Calculated properties

r2SCAN+U predicts that a random alloy of Ba3Mn1.5V0.5O8 [R-3m] has a mixing energy of 0.1 meV/atom, an interaction parameter of 0.005 eV per shared site, a net spin moment of 0.00 μB/atom, a density of 5.29 g/cm³ and a volume above Vegard's law of 0.0 %.

r2SCAN meta-GGA gives a chemically disordered alloy of ScxCa1−xSi (x = 0.5) [Cmcm] a mixing energy of 85.3 meV/atom, an interaction parameter of 0.683 eV per shared site, a density of 2.84 g/cm³ and a volume above Vegard's law of -0.8 %.